Computed values

Calculations on S on C's site next to interstitial C in 4H-SiC in P63mc (on the hexagonal site of C, net spin 1 μB at charge +1 and 0 μB at charge 0, in a metastable form at charge 0) with HSE06 (remark: such energies were too low in their lab check) yield a vertical transition energy for radiative electron capture, initial charge state +1 of 0.99 eV, a vertical optical ionization energy, electron to the conduction band, initial charge state 0 of 2.06 eV, a vertical photoluminescence energy for hole capture at charge 0 of 1.08 eV and a vertical valence-band-to-defect transition energy, initial charge +1 of 2.15 eV.

With DD-r2SCAN, we obtain for Nb on Hf's site next to Si on Hf's site in monoclinic HfO2 in P21/c (net spin 1 μB at charge +2 and 0 μB at charge +1) (remark: the same atoms are lower as another defect; such values missed their lab check) a vertical transition energy for radiative electron capture, initial charge state +2 of 4.14 eV.

With HSE06, we obtain for the (Ge_Al + V_N) complex in 2H-AlN (total spin moment of 0 μB in the +2 charge state and 1 μB in the +1 charge state) (remark: such energies were too low in their lab check) a vertical transition energy for radiative electron capture, initial charge state +2 of 1.56 eV, a vertical optical ionization energy, electron to the conduction band, initial charge state +1 of 3.52 eV, a vertical photoluminescence energy for hole capture at charge +1 of 2.07 eV and a vertical valence-band-to-defect transition energy, initial charge +2 of 4.04 eV.